Computed values

The band of the Mo-Cl stretch of Cl bonded to Mo (one mode per cell) at the reacting site after the step O-MoCl4* + H2O + H2O → O-MoCl3(OH)* + HCl + H2O (earlier: MoCl5 binds at O-H and loses Cl as HCl) on Q³ α-cristobalite SiO2(101) surface (4.9 SiOH nm⁻²) (1.6 nm² surface cell) was studied in rev-vdW-DF2 (remark: the product may have lower forms), where its average length of the stretching bonds equals 2.265 Å. Within r2SCAN+rVV10, the band of the Hf-Cl stretch of Cl bonded to Hf (one mode per cell) at the reacting site after the step N-H* + HfCl4 → N-HfCl3* + HCl on AlN(10-10) with 1 ML NH2 atop surface Al and 1 ML H atop surface N (one per site) (0.9 nm² surface cell) (remark: the product may have lower forms) is found to have an average length of the stretching bonds of 2.355 Å.